First-principles data

r2SCAN predicts that ZnCuIrCa (space group R3m, rhombohedral) has a density of states within about 0.2 eV of the Fermi level of 0.412 states/eV per atom, a mean Fermi velocity of 5.490 10⁵ m/s, a shear modulus (Hill average) of 31.13 GPa, a Young's modulus (Hill average) of 81.71 GPa, an elastic constant C11 of 183.1 GPa and an elastic constant C12 of 86.73 GPa.

MACE-MPA-0 (machine-learned potential) gives ZrScSi4 (space group F-43m, cubic) a bulk modulus of 108 GPa.

PET-OMat-S (machine-learned potential) predicts that NbLi3S3Te (space group R3m, rhombohedral) (+2% biaxial strain in the (0001) plane, other dimensions held) has an energy relative to the unstrained cell of 1.794 meV/atom and a mean in-plane stress, positive in tension of 0.456 GPa.

MACE-MPA-0+D3(BJ) (machine-learned potential) gives ordered BeCd0.5Hg0.5Te2 (space group I-4, tetragonal) a bulk modulus of 53 GPa.